formula & symmetry & system & method & remark & result \\
\hline
cubic AgPt$_{4}$Y & F$\bar{4}$3m & - & SCAN & - & density of states N(E) averaged over approximately E$_{F}$ ± 0.2 eV 0.715 states/eV per atom \\
monoclinic BiMgS$_{2}$I & C2/m & - & HSE06 & - & V/N 26 Å³/atom \\
monoclinic Hg$_{2}$Cd$_{4}$Se$_{4}$TeS & Cm & - & HSE06 & - & calculated VBM–CBM gap 0.7 eV \\
orthorhombic AlIrCoTi & Pmmm & on the lattice of TiCoNiAl & PBEsol+SOC & - & density of states N(E) averaged over approximately E$_{F}$ ± 0.2 eV 0.625 states/eV per atom; largest local spin magnetic moment μ$_{spin}$ 0.615 μ_B; maximum on-site orbital magnetic moment (absolute value) 0.017 μ_B \\
Mg2Zn2CdO5 & Cm & - & PBEsol & - & harmonic average of the effective mass of holes over crystal directions 1.269 mₑ; G$_{Hill}$ 35.98 GPa; E$_{Hill}$ 98.44 GPa; highest phonon frequency at q = 0 for the cell used in the calculation 569.5 cm^-1; ΔH$_{mix}$ relative to Mg$_{2}$Zn$_{3}$O$_{5}$ (Imm2) and Mg$_{2}$Cd$_{3}$O$_{5}$ (Imm2) 3.669 meV per atom; Hill-averaged Poisson ratio 0.368 \\
cubic ZnSc$_{3}$C & Pm$\bar{3}$m & - & PET-OMAD-S (machine-learned potential) & - & V/N 18 Å³/atom \\
rhombohedral SrRaSeTe & R3m & - & PBEsol & - & V/N 37 Å³/atom \\
orthorhombic Zn$_{2}$Fe$_{2}$OTe$_{3}$ & C222 & - & r2SCAN & doubtful: it relaxed to a cell whose proportions differ from the given one's by over 8% & calculated VBM–CBM gap 0.3 eV \\
cubic Cu$_{4}$RuTi & F$\bar{4}$3m & on the lattice of TiAgCu4 & HSE12 & - & density of states N(E) averaged over approximately E$_{F}$ ± 0.2 eV 0.591 states/eV per atom \\
trigonal BiMgRbCl$_{6}$ & P312 & - & PBEsol & - & G$_{Hill}$ 5.96 GPa; E$_{Hill}$ 15.79 GPa; elastic modulus C$_{11}$ 31.36 GPa; elastic modulus C$_{12}$ 17.59 GPa; elastic modulus C$_{13}$ 10.46 GPa \\
ScInOSe2 & P4/nmm & - & SevenNet-l3i5 (machine-learned potential) & - & frequency of the lowest Γ-point optical mode (negative values denote imaginary frequencies) 22.29 cm^-1 \\
cubic PbRuTaLi & F$\bar{4}$3m & - & PBEsol & without LO-TO splitting & highest Γ-point phonon frequency 396 cm^-1 \\
rhombohedral Ag$_{3}$Pt$_{5}$ & R$\bar{3}$m & on the lattice of Pt5Pd3 & PBEsol & - & phonon-limited in-plane resistivity ρ$_{ab}$ at 300 K 5.587 μΩ-cm; phonon-limited electrical resistivity ρ$_{c}$ at 300 K 7.311 μΩ-cm; electron-phonon coupling constant λ 0.205; conduction-electron mean free path at 300 K 14.28 nm \\
monoclinic MgCa$_{2}$N$_{2}$ & C2/m & on the lattice of Ca2MnN2 & HSE06 & - & calculated VBM–CBM gap 0.7 eV \\
rhombohedral lithium indium oxide & R3m & - & PBEsol & - & V/N 11 Å³/atom \\
high-pressure orthorhombic iron tetraphosphide & - & - & LDA & - & E$_{f}$ -0.5 eV/atom \\